Q: What does DD-PBE0 on HSE06 geometries give for the Zn vacancy (VZn) in zinc monoxide (ZnO) (charge -1, spin 1/2, about Cs symmetry, nucleus: Zn with 4 O at 1.96 to 1.98 Å, 4.82 Å from the atom with the most spin, mean of 2 alike) (remark: the isotropic part lacks core polarization)?
A: The ⁶⁷Zn isotropic hyperfine interaction A_iso is -1.74 MHz and the ⁶⁷Zn dipolar hyperfine coupling T (A∥ = a_iso + 2T) is 0.32 MHz.